Calculated properties

| Formula | Symmetry | System | Functional | Remark | Result |
|---|---|---|---|---|---|
| β-Si3N4(0001) with 6.0 NH2 and 6.0 NH per nm² | - | reaction N-H* + SnMe(NMe2)3 → N-SnMe(NMe2)2* + HNMe2 (first ligand exchange), 1.50 nm² cell | HSE06-D3(BJ)//r2SCAN+rVV10 with a ωB97M-V cluster correction | r2SCAN+rVV10 missed its lab check on barriers | activation barrier (from the adsorbed state) 0.92 eV; transition-state energy (relative to the separated reactants) 0.14 eV; reverse barrier (from the adsorbed products) 1.33 eV; overall barrier (largest rise from any state to a later one, desorption included) 0.92 eV |
| reaction MoCp(CO)2(NO)* → Mo(cyclo[CCHCHCHCH])(CO)2(NO)* + H* on Mo(321) precovered with 10.8 H per nm² | - | 1.67 nm² cell | rev-vdW-DF2 | - | C-H distance in the transition state (breaking bond) 1.58 Å; magnitude of the transition state's imaginary frequency (rigid slab) 1025 cm-1; net Bader charge on the adsorbate in the transition state -3.69 e; zero-point correction to the forward barrier -0.18 eV |
| intermetallic RhAl | No. 221 | Sn solute, rich limits set by the pure elements or spontaneous vacancies, ignoring other compounds | r²SCAN | this method missed its lab check; may not be converged with the cell's size; this route is in doubt | equilibrium activation energy of diffusion by Rh vacancies, from its most stable site (Rh-rich) 9.59 eV; equilibrium activation energy of diffusion by Rh vacancies, from its most stable site (Al-rich) 4.24 eV |
| zinc-blende Si0.5Ge0.5 | - | point defect Ni_Si, an ordered alloy, charge -1, spin 1/2, about Cs symmetry, nucleus: Ge with 4 Si at 2.40 Å, 6.1 Å from the atom with the most spin, mean of 2 alike | PBEsol on HSE06 geometries | not the lowest state that a search found; not HSE06's ground state; the isotropic part lacks core polarization | isotropic ⁷³Ge hyperfine coupling a -9.78 MHz; axial ⁷³Ge hyperfine coupling b (A∥ = a + 2b) -1.48 MHz |